First-principles data

* GaCrGeS$_5$ (P$\bar{1}$): r2SCAN+rVV10 density 3.56 g/cm³, energy above competing phases 30 meV/atom, cohesive energy 3.99 eV/atom
* TiSe$_2$ (R$\bar{3}$c): r2SCAN+rVV10 density 4.91 g/cm³, energy above competing phases 17 meV/atom, cohesive energy 4.73 eV/atom, states at Fermi level 0.19 per eV per atom [experiment: TiSe2 (P-3m1): cohesive energy 4.49 eV per atom (heats of formation); TiSe2 (hexagonal, P-3m1): density 5.26 g/cm³]
* AlWO$_2$Cl$_4$ (C2/m): r2SCAN+U+rVV10 density 4.28 g/cm³, energy above competing phases 66 meV/atom
* NiZr$_2$O$_5$ (Cmmm): r2SCAN+U density 5.10 g/cm³, energy above competing phases 68 meV/atom
* ZrRuO$_4$ (Cmmm): r2SCAN density 6.03 g/cm³, energy above competing phases 115 meV/atom, cohesive energy 6.24 eV/atom
* Mn$_2$Fe$_2$Co (I4/mmm): r2SCAN density 7.53 g/cm³, cohesive energy 4.16 eV/atom, states at Fermi level 0.405 per eV per atom
* Ni$_2$In$_2$O$_5$ (P$\bar{1}$): r2SCAN+U density 6.92 g/cm³, energy above competing phases 83 meV/atom
* S (R-3): r2SCAN+rVV10 density 2.30 g/cm³, cohesive energy 3.04 eV/atom [experiment: density 2.14 g/cm³ (epsilon rhombohedral (S6 rings)); S (Fddd): cohesive energy 66 kcal/mol (heat of sublimation)]
* γ-FeO(OH) (Cmc2$_1$): r2SCAN+U+rVV10 density 4.01 g/cm³, energy above competing phases 31 meV/atom [experiment: density 3.96 g/cm³ (lepidocrocite, γ, calculated from X-ray cell)]
* ScSbN (P2$_1$/m): r2SCAN+rVV10 density 5.61 g/cm³, energy above competing phases 52 meV/atom, cohesive energy 5.39 eV/atom, states at Fermi level 0.10 per eV per atom
* Nb$_2$Fe (I4/mmm): PBEsol density 8.77 g/cm³, energy above competing phases 109 meV/atom, states at Fermi level 0.80 per eV per atom
* ZrTa$_2$O$_7$ (Pnma): r2SCAN+rVV10 density 7.66 g/cm³, energy above competing phases 29 meV/atom, cohesive energy 7.56 eV/atom
* Ti$_3$MnN (Pm$\bar{3}$m): r2SCAN density 5.07 g/cm³, energy above competing phases 37 meV/atom, cohesive energy 5.30 eV/atom, states at Fermi level 0.52 per eV per atom
* Ho$_8$Os$_6$Ir$_{18}$B$_5$ (Pm$\bar{3}$m): r2SCAN density 17.82 g/cm³, energy above competing phases 144 meV/atom, states at Fermi level 0.41 per eV per atom
* YbFeSiO$_5$ (P$\bar{1}$): r2SCAN density 6.34 g/cm³, cohesive energy 5.95 eV/atom, states at Fermi level 0.535 per eV per atom
* TiTa$_3$C$_4$ (Pm$\bar{3}$m): r2SCAN density 12.17 g/cm³, energy above competing phases 1 meV/atom, cohesive energy 8.19 eV/atom, states at Fermi level 0.29 per eV per atom